| crystal | system | functional | shortest d(Co–Br) [Å] |
|---|---|---|---|
| gaseous CoBr3⁺ | quartet, rearranged, cation of: cobalt tribromide | ωB97X-D3(BJ) | 2.171 |